Simulation summary

HSE predicts that the Pd<sub>Al</sub><sup>0</sup> defect (13-fold site) in Al<sub>6</sub>Pd<sub>5</sub> (space group C2/m) (33-atom cell) has a density of states within about 0.4 eV of the Fermi level of 0.289 states/eV per atom.